Formula	System	Theory	Remark	min. d(C–Zn), adsorbate C to surface Zn [angstrom]	min. d(Ga–O), adsorbate Ga to surface O [angstrom]	Largest Δd(Ga-C) on adsorption [angstrom]	Largest Δd(C-H) on adsorption [angstrom]
GaMe3 adsorbed on bare wurtzite ZnO(10-10)	coverage 0.75 per nm², intact	r2SCAN+rVV10	partly dissociated, with a bond stretched by over 18%	2.05	1.94	0.388	0.010